{"compound": "BiPd4As", "space_group": "C2/c", "method": "DFT (r2SCAN)", "nearest-neighbour Pd–As distance [angstrom]": 2.48, "nearest-neighbour Pd–Bi distance [angstrom]": 2.81}
{"compound": "Y2ScAg", "space_group": "Imm2", "method": "DFT (r2SCAN)", "nearest-neighbour Sc–Ag distance [angstrom]": 2.85, "nearest-neighbour Y–Ag distance [angstrom]": 3.11}
{"compound": "Sn4Au3MgSr2", "space_group": "P-4m2", "method": "DFT (r2SCAN)", "nearest-neighbour Au–Sn distance [angstrom]": 2.69, "nearest-neighbour Mg–Sn distance [angstrom]": 2.84, "nearest-neighbour Sr–Au distance [angstrom]": 3.50}
{"compound": "NiMgCuF6", "space_group": "P42nm", "method": "r²SCAN+U", "nearest-neighbour Cu–F distance [angstrom]": 1.94, "nearest-neighbour Mg–F distance [angstrom]": 1.95, "nearest-neighbour Ni–F distance [angstrom]": 1.96}
{"compound": "ReKCs2O4", "space_group": "I-4", "method": "DFT (r2SCAN)", "nearest-neighbour Re–O distance [angstrom]": 1.82, "nearest-neighbour K–O distance [angstrom]": 2.69, "nearest-neighbour Cs–O distance [angstrom]": 3.01}
{"compound": "KCuH2Se2O6Cl", "space_group": "P2/c", "method": "r²SCAN+U", "nearest-neighbour H–O distance [angstrom]": 1.00, "nearest-neighbour Se–O distance [angstrom]": 1.70, "nearest-neighbour Cu–O distance [angstrom]": 1.97, "nearest-neighbour Cu–Cl distance [angstrom]": 2.57, "nearest-neighbour K–O distance [angstrom]": 2.76}
{"compound": "NbNi8RhAl2", "space_group": "P4/mmm", "method": "DFT (r2SCAN)", "nearest-neighbour Ni–Al distance [angstrom]": 2.48, "closest Ni–Ni contact distance [angstrom]": 2.48, "nearest-neighbour Nb–Rh distance [angstrom]": 2.56}
{"compound": "PaFeAsO5", "space_group": "C2/c", "method": "r²SCAN+U", "nearest-neighbour As–O distance [angstrom]": 1.73, "nearest-neighbour Fe–O distance [angstrom]": 1.93, "nearest-neighbour Pa–O distance [angstrom]": 2.16}
{"compound": "HfPbGe2O7", "space_group": "C2", "method": "DFT (r2SCAN)", "nearest-neighbour Ge–O distance [angstrom]": 1.74, "nearest-neighbour Hf–O distance [angstrom]": 2.04, "nearest-neighbour Pb–O distance [angstrom]": 2.39}
{"compound": "SrCa(OH)2Br2", "space_group": "P3m1", "method": "DFT (r2SCAN)", "nearest-neighbour O–H distance [angstrom]": 0.97, "nearest-neighbour Ca–O distance [angstrom]": 2.41, "nearest-neighbour Sr–O distance [angstrom]": 2.45, "nearest-neighbour H–Br distance [angstrom]": 2.84}
{"compound": "CeSeSI2", "space_group": "C2/m", "method": "r²SCAN+rVV10", "nearest-neighbour Se–S distance [angstrom]": 2.19, "nearest-neighbour Ce–S distance [angstrom]": 2.78, "nearest-neighbour Ce–I distance [angstrom]": 3.11}
{"compound": "SnZnTl2S4", "space_group": "I-42m", "method": "r²SCAN+rVV10", "nearest-neighbour Zn–S distance [angstrom]": 2.39, "nearest-neighbour Sn–S distance [angstrom]": 2.42, "closest Tl–Tl contact distance [angstrom]": 3.20}